Calculated properties

## titanium nickel carbide (Ti2NiC2) (I4/mmm)
DFT-r2SCAN results
ρ: 5.51 g/cm3
cohesive energy (E_coh): 6.56 eV/atom
density of states at the Fermi level: 0.33 per eV per atom

## bismuth iodide (BiI3) (P21)
DFT-PBE results
ρ: 4.17 g/cm3
energy above the lowest-energy combination of other phases: 108 meV/atom
cohesive energy (E_coh): 1.99 eV/atom
measured: BiI3 (R-3): density 5.778 g/cm³ (293 K), cohesive energy 1.62 eV per atom (heats of formation)

## CsPO3 (Cmc21)
DFT-PBE results
ρ: 3.36 g/cm3
energy above the lowest-energy combination of other phases: -142 meV/atom
cohesive energy (E_coh): 4.96 eV/atom

## KNaMnS6 (R3)
DFT-r2SCAN results
ρ: 2.66 g/cm3
energy above the lowest-energy combination of other phases: 64 meV/atom
cohesive energy (E_coh): 3.27 eV/atom